Calculated properties

* SnGeSSe3 in P3m1, +2.4% biaxial strain in the (0001) plane: HSE06+D3 strain normal to the (0001) plane -1.792 %
* AlGaIn5P7 in No. 160: DFT-HSE06 calculated smallest direct gap 1.473 eV